Simulation summary

Crystal & Case & Functional & Remark & Result \\
\hline
densified amorphous SiO$_2$ network & one Kr atom, at the saddle point of the hop through one cell's limiting aperture, a ring window of 8 Si and 8 O atoms, centered 1.69 Å from the closest atom of the undeformed glass, nearest contact Kr–O 2.60 Å & r2SCAN+rVV10 & the glass is a bond-switching model & Bader charge on Kr 0.02 e; Δr$_{max}$ of the host atoms 1.03 angstrom; strain energy of the glass network 1.30 eV; locked-in strain energy following removal of the guest species 0.08 eV \\
P2O5-SiO2 glass with an atomic ratio Si:P of 8:1 (model composition Si$_{32}$P$_4$O$_{74}$) & one Kr atom, most stable site in a single supercell, center 3.29 Å from the nearest unperturbed host atom, shortest guest–host distance d(Kr–O) = 3.32 Å, static & r2SCAN+rVV10 & the glass is a bond-switching model & Bader charge on Kr 0.01 e; Δr$_{max}$ of the host atoms 0.03 angstrom; strain energy of the glass network 0.00 eV \\
amorphous hydrogenated silicon carbide (a-SiC:H) containing 42 at.% hydrogen (Si$_{40}$C$_{44}$H$_{60}$ model) & one Kr atom, most stable site in a single supercell, center 2.82 Å from the nearest unperturbed host atom, shortest guest–host distance d(Kr–H) = 2.84 Å, static & r2SCAN+rVV10 & the glass is a bond-switching model & Bader charge on Kr 0.00 e; Δr$_{max}$ of the host atoms 0.03 angstrom; strain energy of the glass network 0.00 eV \\
Al$_2$O$_3$ glass & one Kr atom, most stable site in a single supercell, center 0.66 Å from the nearest unperturbed host atom, shortest guest–host distance d(Kr–O) = 2.94 Å, static & r2SCAN+rVV10 & a learned potential made the glass; bonds of the glass change & Bader charge on Kr 0.00 e; Δr$_{max}$ of the host atoms 2.42 angstrom; strain energy of the glass network 2.23 eV; locked-in strain energy following removal of the guest species 2.09 eV \\
hydrogenated amorphous carbon (a-C:H, 36 at.% H, C$_{96}$H$_{54}$ cell) & one Kr atom, guest at the transition state, in the ring of 17 C forming one cell's bottleneck, centered 1.51 Å from the nearest atom of the guest-free glass, with a closest Kr–H contact of 2.21 Å & r2SCAN+rVV10 & the glass is a bond-switching model & Bader charge on Kr 0.02 e; Δr$_{max}$ of the host atoms 0.83 angstrom; strain energy of the glass network 1.46 eV \\
HfO$_2$ glass & one Kr atom, at the saddle point of the hop through one cell's limiting aperture, a ring window of 4 Hf and 4 O atoms, centered 1.99 Å from the closest atom of the undeformed glass, nearest contact Kr–O 2.47 Å & r2SCAN+rVV10 & a learned potential made the glass; bonds of the glass change; a lower path may be missing & Bader charge on Kr 0.06 e; Δr$_{max}$ of the host atoms 0.49 angstrom; strain energy of the glass network 1.97 eV \\
amorphous sp²-BN & one Kr atom, saddle point at one simulation cell's bottleneck, ring of 7 B + 7 N, centred 1.55 Å from the closest atom of the pristine glass, closest contact Kr···B 2.43 Å & r2SCAN+rVV10 & the glass is a bond-switching model; bonds of the glass change & Bader charge on Kr 0.01 e; Δr$_{max}$ of the host atoms 1.12 angstrom; strain energy of the glass network 2.14 eV \\